Computed values

According to rev-vdW-DF2, adsorbed Ta(CH3O)3 on Si-terminated TaSi2(10-12) (remark: the surface itself rearranges) has a minimum adsorbate–surface Ta–Si distance of 2.59 Å, a minimum Ta-Ta bond length between adsorbate and surface of 2.96 Å, a minimum adsorbate–surface O–Ta distance of 2.17 Å, a longest Ta-O bond length in the adsorbate of 2.10 Å and a longest C-O bond length in the adsorbate of 1.44 Å.